DFT results

At the r2SCAN level, TaGa2 in I4/mmm shows a net magnetic moment μ of 0.0 μB/atom.

At the r2SCAN level, Nb29Se6S4 in C2/m shows an average volume per atom of 19 Å3/atom.

According to HSE06, HfPO3N in P41 has a theoretical electronic band gap of 5.0 eV.

According to r2SCAN, TcSn16Ge8Si7 in P-4 has a net magnetic moment μ of 0.0 μB/atom.

According to r2SCAN, CdGeN2 (cadmium germanium nitride) in Pna21 has a donor level depth EC − ED (hydrogenic model) of 17.1 meV, a donor Bohr radius of 37.0 Å and a static dielectric constant for point-charge screening of 11.4.

At the r2SCAN level, Y2Hf7N10 in C2/m shows a formation energy per atom of -1.8 eV atom⁻¹.

According to r2SCAN, the (110) surface plane of Zn3V2O8 (zinc orthovanadate) in P21/c has an IP of 7.7 eV.

At the r2SCAN level, BaIr2O6 in R3 shows a calculated density of 7.37 g/cm3, a formation energy with respect to competing phases of 44 meV atom⁻¹, a cohesive energy Ec of 5.09 eV atom⁻¹ and an electronic DOS g(EF) of 0.29 per eV per atom.

According to r2SCAN, monoclinic barium carbonate has a net magnetic moment μ of 0.0 μB/atom.

According to r2SCAN, LiYTe2 in P-3m1 has a compression modulus of 33 GPa.

According to r2SCAN+rVV10, In8SeS5Cl6 in Cm has a shear modulus of 13 GPa and an elastic modulus (E) of 33 GPa.

According to a hydrogen-like model (on r2SCAN's band mass), interstitial Au in ZnGaAlO4 in Imma (remark: a hydrogen-like estimate) has a donor transition level below the conduction band minimum of 0.05 eV.